formula & symmetry & system & functional & remark & E$_b$(solute–vacancy), with E$_b$ > 0 for attraction [eV] \\
\hline
Ni$_2$Si (dinickel silicide) & Pnma & vacancy-mediated Sc diffusion, substitutional on the Ni site, paired with a Ni vacancy, b < a < c setting & r²SCAN & not checked against measurements & 0.42 \\